| Formula | Space group | Theory | Remark | Energy of mixing from Li2CdSnTe4 and Li2CdSnSe4 in the I-42m structure [meV/atom] |
|---|---|---|---|---|
| CdLi2Se3SnTe | Cm | AM05 | doubtful: it includes the strain energy of another functional's geometry | 5.009 |